Simulation summary

Ca2CoCuO4 [Immm, #71], Immm order with 50% unlike pairs
functional: CHGNet 0.3.0 (machine-learned potential)
configurational energy (Cmmm ordering taken as zero): -1.619 meV per atom

YTaBi2O8 [Cmm2, #35]
functional: SevenNet-0 (machine-learned potential)
remark: doubtful: the cells may differ in a second way, such as a distortion that only some of them made, so their differences needn't come from the stated change
configurational energy (Cmmm ordering taken as zero): -19.32 meV per atom

Sc4CSeS2 [Imma], Imma order with 46% unlike pairs
functional: BEEF-vdW
remark: doubtful: it includes the strain energy of another functional's geometry
configurational energy (Cmmm ordering taken as zero): 60.38 meV per atom

Zr3TiSe8 [Immm]
functional: N12
remark: doubtful: it includes the strain energy of another functional's geometry
configurational energy (Cmmm ordering taken as zero): 1.366 meV per atom

ordered Ba0.25Ca0.75S [Cmmm, #65], Imma order
functional: B1WC
remark: doubtful: it includes the strain energy of another functional's geometry
configurational energy (Cmmm ordering taken as zero): -0.029 meV per atom

GaTaO4 [P-421m, #113]
functional: SevenNet-0 (machine-learned potential)
configurational energy (Cmmm ordering taken as zero): 2.589 meV per atom

Ba3CaTe2Se2 [Imm2, #44]
functional: HSE06
configurational energy (Cmmm ordering taken as zero): -25.21 meV per atom

Hf2TiCrN4 [P2/m, #10]
functional: MACE-MPA-0 (machine-learned potential)
configurational energy (Cmmm ordering taken as zero): -3.966 meV per atom